DFT results

Crystal	Case	Method	Remark	ΔrE for separately adsorbed species [eV]
reaction Cu(hfac)2* → Cu(hfac)* + hfac* on Al-terminated θ-CuAl2(001)	hfac: hexafluoroacetylacetonate	r2SCAN+rVV10//rev-vdW-DF2	this method puts whole depositions too far uphill; the surface itself rearranges	-0.97